Compound & Space group & System & Theory & Average DOS within approximately ±0.4 eV of the Fermi level [states/eV per atom] \\
\hline
Ta2V3Si & P6_3/mmc, hexagonal & +4.5% equibiaxial strain in (0001) & PBEsol & 1.069 \\